First-principles data

Si dangling bond with three Si back-bonds in the near-interface region of Si(001) covered by HfO2, 0.7 Å into the Si from interface 2, the lower (001) face of Si against HfO2, total charge 0, reaction: Si• + HCl → Si-Cl + H | HSE06 (remark: one path at one site in one model; the bonds that change differ from those named; the released atom ends up bonded, not free; an end point may not be fully relaxed; the products have a lower arrangement; not checked against measurements) | final-state energy, EFS, with the bare neutral dangling bond and HCl in the gas phase as the energy zero -0.50 eV